DFT results

Au2 La1 O4 Sc1 (space group C2/m) was studied in SevenNet-l3i5 (machine-learned potential), where its lowest zone-centre optic mode frequency (negative when imaginary) equals 61.00 cm-1.
Al1 Mg6 Zn1 (space group P4/mmm) was studied in PET-OMAD-S (machine-learned potential), where its lowest zone-centre optic mode frequency (negative when imaginary) equals 90.51 cm-1.
Within DFT-PBEsol, As1 Co1 Sc2 (space group Amm2) is found to have a lowest zone-centre optic mode frequency (negative when imaginary) of 111.7 cm-1.
Sr3CuRuO6 (space group C2/c) was studied in PET-OMat-S (machine-learned potential), where its lowest zone-centre optic mode frequency (negative when imaginary) equals 90.85 cm-1.
Within DFT (LDA), Y3Ag4Al2 (space group C2/m) is found to have a lowest zone-centre optic mode frequency (negative when imaginary) of 36.31 cm-1.
La3RhAl3Sn2 (space group P-62m) was studied in PET-MAD-S 1.6 (machine-learned potential), where its lowest zone-centre optic mode frequency (negative when imaginary) equals 78.83 cm-1.
Mn3SnN (space group Cmcm) was studied in DFT-PBEsol, where its lowest zone-centre optic mode frequency (negative when imaginary) equals 88.40 cm-1.
Ni3 Pt4 Ru1 (space group I4/mmm) was studied in DFT-PBEsol, where its lowest zone-centre optic mode frequency (negative when imaginary) equals 85.71 cm-1.
H5 Na2 Sc1 (space group P4/mmm) was studied in N12, where its lowest zone-centre optic mode frequency (negative when imaginary) equals -452.4 cm-1, its average high-frequency dielectric constant equals 3.310 and its directionally averaged long-wavelength refractive index equals 1.819.
Within rVV10, H7 N3 O3 Sn1 (space group P21/c) is found to have a lowest zone-centre optic mode frequency (negative when imaginary) of 29.86 cm-1.
Within DFT-PBEsol, Al1 Fe14 Sn1 (space group Cmmm) is found to have a lowest zone-centre optic mode frequency (negative when imaginary) of 85.46 cm-1.
Ca2Sr2SiGe (space group P-4m2) was studied in vdW-DF-C09, where its lowest zone-centre optic mode frequency (negative when imaginary) equals 37.88 cm-1.